{"formula": "O₆Pb₂SnTi", "sg": "Amm2, no. 38", "xc": "DFT-r2SCAN", "remark": "doubtful: it includes the strain energy of another functional's geometry", "heat of formation [eV per atom]": -2.13}